Calculated properties

bare Cu(111), reaction HfCl4 → HfCl3* + Cl* at a full inhibitor layer of thiophene (bound by thiophene → C4H3S* + ½ H2; 4.7 per nm²), 1.48 nm² cell by r²SCAN+rVV10 (remark: the inhibitors move aside, over an unknown barrier) -> Bader charge of the reacting Cu atom at the transition state 0.15 e, Bader charge of the reacting Hf atom at the transition state 2.34 e, Bader charge of the reacting Cl atom at the transition state -0.59 e